Computed values

Crystal, System, Functional, Remark, Result
"GaAs(110), with one OH on each top Ga and one H on each top As", "band of the O-H stretch of OH bonded to Ga (the higher in wavenumber of 2 such; one mode per cell) at the reacting site after the step O-H* + SiMe3(NMe2) → O-SiMe3* + HNMe2, 1.4 nm² cell", r²SCAN+rVV10, the product may have lower forms, harmonic frequency 3783 cm⁻¹; 0→1 transition wavenumber (Morse oscillator estimate) 3595 cm⁻¹; harmonic frequency with H replaced by D 2754 cm⁻¹
Si-H bond oxidation by aqueous peracetic acid (Si cluster model SiH2(SiH3)-H), "one-step oxidation, [etchant] = 1 M, 3 extra explicit H2O", DLPNO-CCSD(T)/CBS//B3LYP-D4 plus ωB97M-V/SMD solvation, this method missed its lab check; the change with temperature is unreliable; another saddle is lower in this method, log10 of the per-bond transition state theory rate in s⁻¹ at 80 °C in 1 M etchant -9.2